Task: estimate the DFT-PBE result for a neutral vacant Ta site (Va(Ta)) in TaNb₂WC₂ (P3m1) (supercell of 24 atoms).
Answer: mean radial displacement of the defect's first coordination shell (positive outward) 0.051 Å and max. displacement of host atoms 0.093 Å

Q: What does DFT (LDA) give for In₂AlPSb₂(010) surface (Cm) (6.6 Å thick film)?
A: The theoretical smallest valence-to-conduction band gap at the same k-point is 0.642 eV.